Computed values

## [Mg(H$_3$SiO$_4$)(OH)(H$_2$O)$_4$] dissolved in water, octahedral, singlet, ligand bound by 1 O, protonated at O ×3; ligand, in any protonation state: silicate
B3LYP-D4/C-PCM with no outer waters results
distance between magnesium and the coordinating oxygen of the ligand: 2.005 Å
magnesium–hydroxide bond length: 2.041 Å
shortest magnesium–water bond length: 2.121 Å
greatest magnesium–oxygen bond length to an aqua ligand: 2.201 Å